HSE06 on r²SCAN geometries run on amorphous In-Ga-Zn-O (In:Ga:Zn = 3:1:2), nearest metal to an H on metal at an O vacancy holding two H (charge 0) (remark: such values missed their lab check; a learned potential made the glass; some sites include a lasting rearrangement of the glass) finished: ⁶⁷Zn nuclear quadrupole coupling constant C_Q (mean absolute value, 5 sites with Zn in that position) = 23.2 MHz, minimum magnitude of the ⁶⁷Zn quadrupolar coupling constant C_Q over 5 sites where that atom is Zn = 11.0 MHz, maximum absolute nuclear quadrupole coupling constant C_Q of zinc-67 among 5 sites where that atom is zinc = 36.4 MHz, standard deviation (1σ) of the magnitude of the ⁶⁷Zn quadrupolar coupling constant C_Q over 5 Zn sites = 9.7 MHz
HSE06 on r²SCAN geometries run on amorphous In-Zn oxide (In:Zn = 1:1), metal atom (of those within 4 Å) whose 1s level changes most at interstitial H (charge +1) (remark: such values missed their lab check; a learned potential made the glass; some sites aren't minima in HSE06; some sites include a lasting rearrangement of the glass) finished: ⁶⁷Zn nuclear quadrupole coupling constant C_Q (mean absolute value, 14 sites with Zn in that position) = 28.2 MHz, minimum magnitude of the ⁶⁷Zn quadrupolar coupling constant C_Q over 14 sites where that atom is Zn = 10.5 MHz, maximum absolute nuclear quadrupole coupling constant C_Q of zinc-67 among 14 sites where that atom is zinc = 54.7 MHz, standard deviation (1σ) of the magnitude of the ⁶⁷Zn quadrupolar coupling constant C_Q over 14 Zn sites = 12.9 MHz